formula	case	method	⟨d(Cd–host)⟩ for the bonds of Cd in the top atomic layer [Å]	bond length averaged over all bonds from a second-atomic-layer Cd atom to the host lattice [Å]	average bond length between Cd in the third atomic layer and its host neighbors [Å]	d̄_Cd-host, fourth atomic layer [Å]	mean distance from cadmium in the sixth atomic layer to its bonded host neighbours [Å]
clean InAs(110)	neutral Cd atom on In's site, 1.57 nm² cell	r2SCAN+rVV10	2.61	2.67	2.63	2.63	2.63